r2SCAN run on Al6C3N2 (R-3m) finished: density = 3.05 g/cm³, energy above competing phases = 102 meV/atom, cohesive energy = 5.55 eV/atom [measured: density 3.04 g/cm³]
r2SCAN run on Ga7RhTi8O28 (P1) finished: density = 4.25 g/cm³, energy above competing phases = 132 meV/atom, cohesive energy = 5.80 eV/atom
r2SCAN run on Fe2RhSi6 (Cmmm), no spin finished: density = 5.45 g/cm³, cohesive energy = 4.96 eV/atom, states at Fermi level = 0.552 per eV per atom
r2SCAN run on V2O5 (Pnnm) finished: density = 3.32 g/cm³, energy above competing phases = 11 meV/atom, cohesive energy = 5.83 eV/atom [measured: V2O5 (Pmmn): density 3.357 g/cm³, cohesive energy 5.6292 eV per atom (0 K)]